dried a-SiO2 slab with a free OH coverage of 1.4 nm⁻² and strained Si exposed at the surface, Hf atom (in HfI4; bonded to 4 I, and to O of the surface) of reacted HfI4 (inserted into a surface Si-O bond), coverage 0.69 per nm² | PBEsol ΔSCF on r2SCAN+rVV10 geometries (remark: not checked against measurements; one small patch, and a learned potential made the glass; the surface is metastable, as it has a lower form; other products may be lower; less sure for a transition metal in a compound) | ΔEB(Hf 4f7/2) relative to Hf bound to 4 I in HfI4(g): -0.60 eV
rock-salt TiC in Fm-3m, N migration by the interstitial mechanism, path: the lowest for long-range travel | RPBE (remark: a rival form or path lies close; not checked against measurements) | volume of migration, defined as +∂Em/∂p: 1.9 Å³ | rate of change of the diffusion barrier with equibiaxial tensile strain in the (001) plane, lowest value over orientations: -49 meV/% | strain derivative of the migration barrier for biaxial strain in the (001) plane (tensile positive), maximum over orientations: -30 meV/% | minimum strain derivative of the migration barrier over orientations, uniaxial stress along [100] (tensile strain positive): -27 meV/% | largest (most positive) strain coefficient of the migration energy among orientations, under uniaxial tension along [100]: -12 meV/%